compound	symmetry	system	method	remark	result
Ba1 Cu2 Mg1	No. 166	(11-20) surface plane, film 4.5 angstroms in thickness	HSE06	doubtful	density of states within about 0.2 eV of the Fermi level 0.332 states/eV per atom
C1 Sc2	No. 166	-	PBEsol	-	volume 17 Å³ per atom
Hf1 In1 Rh1 Ru1	No. 216	Al atom occupying an In lattice site (Al_In), 1 of 8 replaced	SevenNet-l3i5 (machine-learned potential)	-	substitution energy -1.0 eV
Ni3 Ti2	No. 63	(001) surface plane, film 6.4 angstroms in thickness	r2SCAN+rVV10	doubtful: it includes the strain energy of another functional's geometry	surface energy 2.3 J/m²
Pd3Cu3In2	Pmmm	Pb substituting for In, 1 in 8	r2SCAN	-	lattice constant a 3.965 Å; lattice constant b 3.969 Å; lattice constant c 7.653 Å; mean distance from the doped site to its 12 nearest neighbours 2.812 Å; change in volume per atom 0.888 %
Ge1 Mg4 N8 Sn3	No. 1	-	r2SCAN	-	hole mass (harmonic mean over directions) 0.534 m_e; energy of mixing from MgGeN2 and MgSnN2 in the Pna21 structure 9.821 meV/atom
Lu1 Pd2 Si2	No. 139	-	HISS	-	density of states within about 0.4 eV of the Fermi level 0.363 states/eV per atom
SnSb2Te4	R-3m	Pd substituting for Sb, 1 in 8	r2SCAN+rVV10	-	substitution energy 0.4 eV
N6 W1 Zr3	No. 36	vanadium atom occupying a W lattice site, 1 of 4 replaced	HSE06	doubtful: it includes the strain energy of another functional's geometry	substitution energy 0.3 eV
TaOI2	C2/m	sheet, 2 layers	HSE06+D3	doubtful	hole mass (harmonic mean over directions) 0.965 m_e
Co1 Hf6 P2	No. 157	Mo atom occupying a Hf lattice site (Mo_Hf) (14-fold site), 1 of 18 replaced	HSE06	-	substitution energy 0.5 eV
Co1 Ga1 Ni1 Ti1	No. 216	W atom occupying a Ti lattice site (W_Ti), 1 of 8 replaced	r2SCAN	-	substitution energy 2.1 eV